We ran scalar-relativistic r2SCAN on an isolated neutral Nb–Tc atom pair (lowest electronic state found, classical scattering by the repulsive part of the potential, Nb striking Tc at rest, by laboratory energy) (remark: not checked against measurements) and found that its stopping cross section due to elastic nuclear collisions at 195 eV is 421 eV Å², its stopping cross section due to elastic nuclear collisions at 585 eV is 864 eV Å², its stopping cross section due to elastic nuclear collisions at 1949 eV is 1690 eV Å² and its stopping cross section due to elastic nuclear collisions at 5847 eV is 2680 eV Å².
When a pair of neutral Ge atoms in vacuum (lowest electronic state found, classical scattering by the repulsive part of the potential, Ge striking Ge at rest, by laboratory energy) is calculated with scalar-relativistic r2SCAN (remark: not checked against measurements), the stopping cross section due to elastic nuclear collisions at 200 eV is 366 eV Å², the stopping cross section due to elastic nuclear collisions at 600 eV is 702 eV Å², the stopping cross section due to elastic nuclear collisions at 2000 eV is 1320 eV Å² and the stopping cross section due to elastic nuclear collisions at 6000 eV is 2040 eV Å².
When an isolated pair of neutral Si and Cl atoms (lowest electronic state found, classical scattering by the repulsive part of the potential, Cl striking Si at rest, by laboratory energy) is calculated with scalar-relativistic r2SCAN (remark: not checked against measurements), the stopping cross section due to elastic nuclear collisions at 226 eV is 353 eV Å², the stopping cross section due to elastic nuclear collisions at 679 eV is 561 eV Å², the stopping cross section due to elastic nuclear collisions at 2262 eV is 831 eV Å² and the stopping cross section due to elastic nuclear collisions at 6787 eV is 1040 eV Å².
We ran scalar-relativistic r2SCAN on an isolated pair of neutral C and Mg atoms (lowest electronic state found, classical scattering by the repulsive part of the potential, Mg striking C at rest, by laboratory energy) (remark: not checked against measurements) and found that its stopping cross section due to elastic nuclear collisions at 302 eV is 226 eV Å², its stopping cross section due to elastic nuclear collisions at 907 eV is 333 eV Å², its stopping cross section due to elastic nuclear collisions at 3024 eV is 453 eV Å² and its stopping cross section due to elastic nuclear collisions at 9071 eV is 465 eV Å².